Calculated properties

MoCo3 in Pm-3m
functional: PET-OMat-S (machine-learned potential)
remark: without LO-TO splitting
highest-frequency Γ mode without LO–TO splitting: 236 cm-1

ordered Mg0.5Cd0.5Te in P-4m2
functional: PET-MAD-S 1.6 (machine-learned potential)
atomic volume: 34 Å³ per atom

ordered Hf0.5Ti0.5SeTe in P2/m
functional: rVV10
atomic volume: 27 Å³ per atom

HfCo5 in Cmmm
functional: DFT (PBEsol)
bulk modulus B: 210 GPa

ordered Ta0.5Nb0.5VC in P3m1
functional: LDA+SOC
density of states within about 0.2 eV of the Fermi energy: 0.517 states/eV per atom

SrZnIn2Sn in I4mm
functional: hybrid DFT (HSE06)
remark: doubtful: it includes the strain energy of another functional's geometry
E_f: -0.3 eV/atom

Zr2AgCd in P4/mmm
functional: SOGGA
E_f: -0.1 eV/atom

LiCuIn2Te2Se2 in Fmm2
functional: DFT (PBEsol)
speed of sound (shear waves, polycrystal): 1.755 km/s
θD from the mean sound velocity: 193.6 K